Simulation summary

Q: What does ωB97X-D3(BJ) give for the gas-phase addition of H2S to MoO2Cl2 to form MoO(OH)(SH)Cl2?
A: The Hirshfeld partial charge on the Mo atom of the first reactant is 0.89 e, the length of the reacting H–S bond in the second reactant is 1.34 Å and the H–S Mayer bond order in the second reactant (reacting bond) is 0.99.

Task: estimate the ωB97X-D3(BJ) result for the oxidative addition Mo(CH2CHCHCH2)2(g) + H2O(g) → MoH(CH2CHCHCH2)2(OH)(g).
Answer: Hirshfeld partial charge on the Mo atom of the first reactant 0.45 e, length of the reacting O–H bond in the second reactant 0.96 Å, O–H Mayer bond order in the second reactant (reacting bond) 1.00 and Hirshfeld atomic charge q(O) in the second reactant -0.33 e